Computed values

bare Mo(110) surface relative to amorphous HfO₂ with 6.7 OH nm⁻², initial uptake of MoCl5 after the inhibitor 3-hexyne (100 Pa; a full layer wherever it stays), precursor partial pressure 10 Pa | transition-state theory on r2SCAN+rVV10 (no better than guessing on published processes) (remark: this method missed its lab check on sticking probabilities; first steps on ideal surfaces, not a film's selectivity; one patch of a glass that a learned potential made; the limits are for a further step that takes 1 s or no time; this approach missed its lab check on selectivity; uptake on HfO2 may be too high; uptake on Mo(110) is rough) | lower limit of log10 of the uptake rate on Mo(110) over that on HfO2 (400 °C) -2.4 | lower limit of log10 of the uptake rate on Mo(110) over that on HfO2 (550 °C) -5.2 | upper limit of log10 of the uptake rate on Mo(110) over that on HfO2 (400 °C) 0.0 | upper limit of log10 of the uptake rate on Mo(110) over that on HfO2 (550 °C) 0.0